Task: estimate the PBEsol result for Ni substituting for Si at the asymmetric 104° grain boundary (2 -3 5)/(-1 0 -1) in MnP-type NiSi (lowest-energy configuration found, 1.58 antisites/nm²) (remark: not checked against measurements; may depend on the cell's size).
Answer: mean energy of segregation per antisite defect from a substitutional lattice site in bulk NiSi (negative if exothermic) -1.93 eV